The point defect $\mathrm{Hf_{Ga}}$ in zincblende gallium phosphide (charge +1, atom: P with 4 Ga at 2.36 Å, 4.5 Å from the defect) was studied in r2SCAN, where its ground-state partial charge on phosphorus from Bader analysis equals -0.80 e and its Bader charge difference Δq of P (defective minus pristine crystal) equals 0.00 e.
Within r2SCAN, $\mathrm{P_{i}}$ migration in orthorhombic nickel monosilicide (NiSi) (Pnma) (at rest P takes a site of Si and pushes that atom out, at the highest saddle for diffusion in three dimensions, P next to 4 Si and 5 Ni, host Si displaced off the lattice sites) is found to have a net Bader charge of phosphorus of -1.32 e and a phosphorus atomic volume V from Bader partitioning of 14.6 Å3.
A surface P atom (bonded to 3 In, and to N of the adsorbate; 0.3 Å below the adsorbate-free surface's top heavy atom) beside reacted Sn(NMe2)4 (split into C6H18N3Sn (on In) and C2H6N (on P)) on clean InP(110) (coverage 0.68 per nm²) was studied in r2SCAN on r2SCAN+rVV10 geometries (remark: other products may be lower), where its Bader effective charge of phosphorus in the ground state equals 0.10 e and its Bader charge on core-ionised P, counting the hole's positive charge equals -0.12 e.
Within r2SCAN, P trapped at a vacancy in Ta (Im-3m) (P next to 14 Ta) is found to have a net Bader charge of phosphorus of -1.35 e and a phosphorus atomic volume V from Bader partitioning of 19.9 Å3.
Within r2SCAN, the ($\mathrm{P_{Ge}}$–$\mathrm{Y_{Ge}}$) defect complex in α-quartz germanium dioxide (charge 0, atom: P with 4 O at 1.49 to 1.57 Å, part of the defect) is found to have a ground-state partial charge on phosphorus from Bader analysis of 3.81 e.
Within r2SCAN, interstitial P in amorphous Ti$_{42}$Si$_8$N$_{50}$ (relaxed from the largest voids, mean over sites) (remark: a learned potential made the glass) is found to have a Q$_B$(P), relaxed site of -1.32 e, a volume enclosed by the zero-flux surfaces around P at its equilibrium site of 22.2 Å3, a m_P at the local minimum of 0 μ_B and a distance from P to its nearest neighbor at rest of 2.32 Å.
interstitial P in amorphous Ni$_{50}$Zr$_{50}$ (relaxed from the largest voids, mean over sites) was studied in r2SCAN (remark: a learned potential made the glass), where its Q$_B$(P), relaxed site equals -1.40 e, its volume enclosed by the zero-flux surfaces around P at its equilibrium site equals 18.3 Å3, its m_P at the local minimum equals 0 μ_B and its distance from P to its nearest neighbor at rest equals 2.22 Å.
Within r2SCAN, P trapped at a vacancy of W in WSi2 (I4/mmm) (P next to 7 Si and 1 W) is found to have a net Bader charge of phosphorus of -1.34 e and a phosphorus atomic volume V from Bader partitioning of 17.0 Å3.
Cleavage through a sheet of P on Si sites in the (111) plane of Si (Fd-3m) (7.8 P per nm² or 1 per primitive cell of the plane, neutral cell, cut between atomic planes 2.36 Å apart, with P in the crystal before cleaving) was studied in r2SCAN, where its net Bader charge of phosphorus equals -1.50 e and its closest P-Si contact equals 2.269 Å.